Calculated properties

[PBEsol ΔSCF on r2SCAN+rVV10 geometries] bare RuAl(110), surface Ru atom (bonded to 6 Al and 4 Ru, and to 2 I and Ti of the adsorbate; 0.4 Å above the adsorbate-free surface's top heavy atom) beside intact adsorbed TiI4, coverage 1.00 per nm² (remark: its lab check passed, but had no case like this; partly dissociated, with a bond stretched by over 18%; at best metastable, as a reacted form is lower): core-level Ru 3d5/2 binding-energy shift (relative to the substrate's own line) = 0.38 eV